Formula; Theory; Remark; Thermochemical threshold energy at 0 K [eV]
gas-phase dissociative attachment (e + Te(OH) → OH + Te⁻); PBE0-D3(BJ)//ωB97X-D3(BJ); not checked against measurements; 0.68
the gas-phase dissociative ionization e⁻ + Ru(allyl)2(CO)2 → Ru(allyl)(CO)2 + allyl⁺ + 2 e⁻; ωB97M-V//ωB97X-D3(BJ); not checked against measurements; 10.40
gas-phase dissociative ionization e⁻ + HfCl3(NEt2) → HfCl3 + NEt2⁺ (rearranged) + 2 e⁻; r2SCAN-D4//ωB97X-D3(BJ); not checked against measurements; 9.28
MoHCl₃⁺ + H + 2e⁻ channel in electron ionization of gaseous MoH₂Cl₃; ωB97M-V//ωB97X-D3(BJ); not checked against measurements; 10.90